Simulation summary

We ran r²SCAN on t-Hf0.5Zr0.5O2 (space group P42/nmc) co-doped with 3.12% Y and 3.12% Ga on cation sites plus 1.56% compensating V_O per O site (unstressed, disorder represented by a single Hf15Zr15YGaO63 quasirandom cell) (remark: not checked against measurements) and found that its short lattice constant of the pseudocubic cell is 5.086 Å, its second-longest pseudocubic lattice parameter is 5.093 Å and its longest cell edge in the pseudocubic setting is 5.207 Å.

When lead-doped Hf0.5Zr0.5O2, monoclinic P21/c polymorph, 3.12% cation-site substitution, 1.56% of O sites vacant as compensation (unstressed, disorder represented by a single Zr16Hf15PbO63 quasirandom cell) is calculated with r2SCAN+rVV10 (remark: not checked against measurements), the short lattice constant of the pseudocubic cell is 5.099 Å, the second-longest pseudocubic lattice parameter is 5.230 Å and the longest cell edge in the pseudocubic setting is 5.269 Å.

We ran r2SCAN+rVV10 on antipolar orthorhombic (Pbca) Hf0.5Zr0.5O2 doped with 6.25 cat.% Cd, charge-compensated by oxygen vacancies on 3.12% of the O sites (unstressed, disorder represented by a single Hf15Zr15Cd2O62 quasirandom cell) (remark: not checked against measurements) and found that its short lattice constant of the pseudocubic cell is 5.006 Å, its second-longest pseudocubic lattice parameter is 5.100 Å and its longest cell edge in the pseudocubic setting is 5.251 Å.

We ran LDA on monoclinic (P21/c) ZrO2 with Ge on 6.25% of the cation sites (clamped to the polar phase's (111) plane at +2% biaxial strain, in its own lowest orientation, one quasi-random Zr30Ge2O64 cell) (remark: not checked against measurements) and found that its short lattice constant of the pseudocubic cell is 4.917 Å, its second-longest pseudocubic lattice parameter is 5.091 Å and its longest cell edge in the pseudocubic setting is 5.266 Å.

When antipolar orthorhombic (Pbca) HfO2 doped with 12.5 cat.% La, charge-compensated by oxygen vacancies on 3.12% of the O sites (unstressed, disorder represented by a single Hf28La4O62 quasirandom cell) is calculated with GGA-PBEsol (remark: not checked against measurements), the short lattice constant of the pseudocubic cell is 5.056 Å, the second-longest pseudocubic lattice parameter is 5.139 Å and the longest cell edge in the pseudocubic setting is 5.270 Å.

We ran r²SCAN on monoclinic (P21/c) HfO2 with Gd on 12.5% of the cation sites, Ti on 6.25% of the cation sites and compensating vacancies on 3.12% of the O sites (stress-free, one quasi-random Hf26Gd4Ti2O62 cell) (remark: not checked against measurements) and found that its short lattice constant of the pseudocubic cell is 5.168 Å, its second-longest pseudocubic lattice parameter is 5.217 Å and its longest cell edge in the pseudocubic setting is 5.303 Å.

We ran GGA-PBEsol on tetragonal P42/nmc Hf0.5Zr0.5O2 with Ge substituting 6.25% of the cations (polar-phase (001) in-plane lattice, ε∥ = -2%, this phase in its lowest-energy epitaxial orientation, single quasirandom Hf15Zr15Ge2O64 supercell) (remark: not checked against measurements) and found that its short lattice constant of the pseudocubic cell is 4.914 Å, its second-longest pseudocubic lattice parameter is 5.099 Å and its longest cell edge in the pseudocubic setting is 5.162 Å.

When HfO2 in the tetragonal P42/nmc structure with Bi replacing 6.25% of the cations, charge-balanced by vacancies on 1.56% of the O sites (unstressed, disorder represented by a single Hf30Bi2O63 quasirandom cell) is calculated with r²SCAN (remark: not checked against measurements; the tetragonal cell is distorted, and is tetragonal only on average), the short lattice constant of the pseudocubic cell is 5.104 Å, the second-longest pseudocubic lattice parameter is 5.112 Å and the longest cell edge in the pseudocubic setting is 5.191 Å.

We ran LDA on lanthanum-doped Hf0.5Zr0.5O2, monoclinic P21/c polymorph, 6.25% cation-site substitution, 1.56% of O sites vacant as compensation (polar-phase (001) in-plane lattice, ε∥ = +3%, this phase in its lowest-energy epitaxial orientation, single quasirandom Hf15Zr15La2O63 supercell) (remark: not checked against measurements) and found that its short lattice constant of the pseudocubic cell is 5.077 Å, its second-longest pseudocubic lattice parameter is 5.173 Å and its longest cell edge in the pseudocubic setting is 5.382 Å.

When HfO2 in the tetragonal P42/nmc structure with Gd replacing 12.5% of the cations, charge-balanced by vacancies on 3.12% of the O sites (polar-phase (001) in-plane lattice, ε∥ = -2%, this phase in its lowest-energy epitaxial orientation, single quasirandom Hf28Gd4O62 supercell) is calculated with r²SCAN (remark: not checked against measurements; the tetragonal cell is distorted, and is tetragonal only on average), the short lattice constant of the pseudocubic cell is 4.976 Å, the second-longest pseudocubic lattice parameter is 5.168 Å and the longest cell edge in the pseudocubic setting is 5.196 Å.

When monoclinic (P21/c) HfO2 with Y on 12.5% of the cation sites and F on 6.25% of the anion sites (stress-free, one quasi-random Hf28Y4O60F4 cell) is calculated with r2SCAN+rVV10 (remark: not checked against measurements), the short lattice constant of the pseudocubic cell is 5.155 Å, the second-longest pseudocubic lattice parameter is 5.204 Å and the longest cell edge in the pseudocubic setting is 5.312 Å.

We ran r²SCAN on Hf0.5Zr0.5O2 in the tetragonal P42/nmc structure with Be replacing 3.12% of the cations, charge-balanced by vacancies on 1.56% of the O sites (polar-phase (111) in-plane lattice, ε∥ = -2%, this phase in its lowest-energy epitaxial orientation, single quasirandom Zr16Hf15BeO63 supercell) (remark: not checked against measurements; the tetragonal cell is distorted, and is tetragonal only on average) and found that its short lattice constant of the pseudocubic cell is 5.086 Å, its second-longest pseudocubic lattice parameter is 5.099 Å and its longest cell edge in the pseudocubic setting is 5.224 Å.